The W_Hf–La_Hf center in monoclinic hafnium oxide (charge 0, spin 1/2, about C1 symmetry, nucleus: La with 7 O at 2.25 to 2.44 Å, part of the defect, 3.36 Å from the atom with the most spin) was studied in HSE, where its ∫(ρ↑ − ρ↓) dV over the atom's Voronoi cell equals 0.001 electrons.